Simulation summary

| compound | space group | system | functional | remark | result |
|---|---|---|---|---|---|
| elemental silicon (Si) | - | Zn_i, neutral charge state | HSE06 (partly with r2SCAN force constants) + T-matrix and Boltzmann transport | the same calculation in r2SCAN missed its lab check; from a small supercell, whose images affect the defect strongly | defect density threshold for 10% suppression of κph at room temperature 3.5e+18 cm⁻³; defect density threshold for 50% suppression of κph at room temperature 7.8e+19 cm⁻³ |
| 3C-SiC | F-43m | S on C's site, charge +2, no free-carrier scattering | HSE06 (partly with r2SCAN force constants) + T-matrix and Boltzmann transport | the same calculation in r2SCAN missed its lab check on dopants that give free carriers; the defect's scattering is probably a little low; may not be converged in the phonon mesh | defect density threshold for 10% suppression of κph at room temperature 9e+18 cm⁻³; defect density threshold for 50% suppression of κph at room temperature 2.2e+20 cm⁻³ |
| c-boron monoarsenide | - | Zr_B, q = +1, Zr relaxed off-site, no electron–phonon scattering | HSE06 (partly with r2SCAN force constants) + T-matrix and Boltzmann transport | the same calculation in r2SCAN missed its lab check on dopants that give free carriers; from a small supercell, whose images affect the defect strongly | defect density threshold for 10% suppression of κph at room temperature 2.5e+17 cm⁻³; defect density threshold for 50% suppression of κph at room temperature 2.6e+18 cm⁻³ |
| alpha-aluminium oxide | - | F_O, defects of charge +1, no scattering by free electrons or holes, mean over crystal directions | r2SCAN + T-matrix and Boltzmann transport | this method missed its lab check on dopants that give free carriers; the defect's scattering is probably a little low | defect density threshold for 10% suppression of κph at room temperature 1.6e+20 cm⁻³ |
| gallium monoarsenide (GaAs) | - | P_Ga, neutral charge state | r2SCAN + T-matrix and Boltzmann transport | this method missed its lab check | defect density threshold for 10% suppression of κph at room temperature 1.7e+18 cm⁻³; defect density threshold for 50% suppression of κph at room temperature 4.6e+19 cm⁻³ |
| bixbyite In2O3 | Ia-3 | interstitial H, charge +1, no free-carrier scattering | PBEsol (partly with r2SCAN force constants) + T-matrix and Boltzmann transport | the same calculation in r2SCAN missed its lab check on dopants that give free carriers; the defect's scattering is probably a little low | defect density threshold for 10% suppression of κph at room temperature 2.2e+20 cm⁻³ |
| diamond (carbon) | - | Cd_C, q = +1, 3 unpaired spins, without phonon-carrier scattering | r2SCAN + T-matrix and Boltzmann transport | this method missed its lab check on dopants that give free carriers; leaves out scattering by the defect's spin or reorientation | defect density threshold for 10% suppression of κph at room temperature 1.5e+18 cm⁻³; defect density threshold for 50% suppression of κph at room temperature 2e+19 cm⁻³ |
| indium mononitride (InN) | - | H_i, defects of charge +1, no scattering by free electrons or holes, mean over crystal directions | PBEsol (partly with r2SCAN force constants) + T-matrix and Boltzmann transport | the same calculation in r2SCAN missed its lab check on dopants that give free carriers; the defect's scattering is probably a little low; from a small supercell, whose images affect the defect strongly; the host's gap nearly or wholly closes in this functional; rough, as an atom is too loosely held to be harmonic | defect density threshold for 10% suppression of κph at room temperature 8.9e+18 cm⁻³; defect density threshold for 50% suppression of κph at room temperature 1.2e+20 cm⁻³ |
| MgO | Fm-3m | C on O's site, neutral, 2 unpaired electrons | PBEsol (partly with r2SCAN force constants) + T-matrix and Boltzmann transport | the same calculation in r2SCAN missed its lab check; leaves out scattering by the defect's spin or reorientation; the change in the bonds probably reaches beyond the atoms calculated | defect density threshold for 10% suppression of κph at room temperature 4.5e+19 cm⁻³; defect density threshold for 50% suppression of κph at room temperature 6.6e+20 cm⁻³ |
| gallium monophosphide (GaP) | - | H_i, +1 charge state, excluding phonon scattering by free carriers | r2SCAN + T-matrix and Boltzmann transport | this method missed its lab check on dopants that give free carriers; the defect's scattering is probably a little low; rough, as an atom is too loosely held to be harmonic | defect density threshold for 10% suppression of κph at room temperature 1.1e+18 cm⁻³; defect density threshold for 50% suppression of κph at room temperature 3e+19 cm⁻³ |
| α-Ga2O3 | R-3c | Ti on Ga's site, charge +1, no free-carrier scattering, averaged over directions | HSE06 (partly with r2SCAN force constants) + T-matrix and Boltzmann transport | the same calculation in r2SCAN missed its lab check on dopants that give free carriers; the defect's scattering is probably a little low | defect density threshold for 10% suppression of κph at room temperature 3.8e+20 cm⁻³ |
| rhombohedral IGZO (ZnInGaO4) | R3m, #160 | Cr_In, ordered structural model, uncharged, 3 unpaired electrons per defect, orientation-averaged | r2SCAN + T-matrix and Boltzmann transport | this method missed its lab check; leaves out scattering by the defect's spin or reorientation; the real, disordered material conducts heat much less well | defect density threshold for 10% suppression of κph at room temperature 1.9e+20 cm⁻³ |
| aluminium nitride (AlN) | - | As_N, defect charge q = 0, orientation-averaged | HSE06 (partly with r2SCAN force constants) + T-matrix and Boltzmann transport | the same calculation in r2SCAN missed its lab check | defect density threshold for 10% suppression of κph at room temperature 2.8e+18 cm⁻³; defect density threshold for 50% suppression of κph at room temperature 5.3e+19 cm⁻³ |
| indium monophosphide (InP) | - | Fe_In, charge state 0, 5 unpaired spins | r2SCAN + T-matrix and Boltzmann transport | this method missed its lab check; leaves out scattering by the defect's spin or reorientation | defect density threshold for 10% suppression of κph at room temperature 1e+19 cm⁻³; defect density threshold for 50% suppression of κph at room temperature 1.4e+20 cm⁻³ |
| zinc-blende boron nitride | - | Sb_B, neutral charge state | HSE06 (partly with r2SCAN force constants) + T-matrix and Boltzmann transport | the same calculation in r2SCAN missed its lab check; from a small supercell, whose images affect the defect strongly | defect density threshold for 10% suppression of κph at room temperature 1.4e+18 cm⁻³; defect density threshold for 50% suppression of κph at room temperature 2.3e+19 cm⁻³ |
| zinc monoxide (ZnO) | - | Hf_Zn, defects of charge +2, no scattering by free electrons or holes, mean over crystal directions | PBEsol (partly with r2SCAN force constants) + T-matrix and Boltzmann transport | the same calculation in r2SCAN missed its lab check on dopants that give free carriers; the defect's scattering is probably a little low; the change in the bonds probably reaches beyond the atoms calculated | defect density threshold for 10% suppression of κph at room temperature 7e+18 cm⁻³; defect density threshold for 50% suppression of κph at room temperature 1.2e+20 cm⁻³ |